Calculated properties

Au3LaNi2Sb4 (space group P2_1/m, #11) by r2SCAN+rVV10 -> formation energy -0.4 eV atom⁻¹
TiRuIrO6 (space group P42nm) by r2SCAN+U -> formation energy -1.8 eV atom⁻¹
NaGaCr2O4 (space group R3m) by r2SCAN+U -> formation energy -2.1 eV atom⁻¹
Ta3WCoNi3B4 (space group Pm) by r2SCAN meta-GGA -> formation energy -0.6 eV atom⁻¹
Cr7Ge (space group P-4m2, #115) by r2SCAN meta-GGA -> formation energy 0.0 eV atom⁻¹
Ba3LiO6Ru (space group R-3c, #167) by r2SCAN meta-GGA -> formation energy -2.4 eV atom⁻¹
ScTiSi (space group I4/mmm) by r2SCAN meta-GGA -> formation energy -0.7 eV atom⁻¹
InSb (space group Pmma, #51) by r2SCAN+rVV10 -> formation energy 0.0 eV atom⁻¹; vs measured: InSb (zincblende, F-43m): formation enthalpy -30.5 kJ/mol (300 K)
rock-salt RbF (space group Fm-3m) by r2SCAN+rVV10 -> formation energy -2.9 eV atom⁻¹; vs measured: formation enthalpy -557.7 kJ/mol, or -2.89 eV/atom (B1, 298.15 K)
LiN2O6Rb (space group I-42d, #122) by r2SCAN meta-GGA -> formation energy -1.0 eV atom⁻¹
Ba4Bi4CuIn (space group Pm, #6) by r2SCAN meta-GGA -> formation energy -0.9 eV atom⁻¹
C4Ga5 (space group P6_3/mmc, #194) by r2SCAN meta-GGA -> formation energy 0.5 eV atom⁻¹